Computed values

Formula & System & Method & Sn-C distance (breaking bond) [angstrom] & Mayer bond order of the breaking Sn–C bond & Hydrogen–hydrogen separation in the breaking bond [angstrom] & Breaking-bond H-H bond order (Mayer) & Sn-H distance (forming bond) [angstrom] & Mayer bond order (MBO) of the Sn–H bond being formed \\
\hline
gas-phase TS for protolytic formation of SnH$_2$(CH$_3$)$_2$ from SnH(CH$_3$)$_3$ and H$_2$ with release of CH$_4$ & on the singlet potential energy surface & ωB97X-D3(BJ) & 2.44 & 0.47 & 1.15 & 0.38 & 2.11 & 0.36 \\